Calculated properties

Hf7Ti16IrO48 (P1)
functional: r²SCAN
remark: the magnetic order is undecided
largest site-resolved magnetic moment: 0.48 μB
magnetisation μ0M: 0.01 T
ferromagnetic stabilization energy relative to the lowest competing magnetic order: 0.0 meV per magnetic atom